Simulation summary

Crystal, Symmetry, Method, ΔH_f [eV atom⁻¹]
InGaSSe2, Cc, HSE06, -0.7